Formula & Space group & Functional & Structural energy difference relative to the P41212 form [meV/atom] \\
\hline
α-quartz SiO2 & P3121 & BKS (force field) & -56.81 \\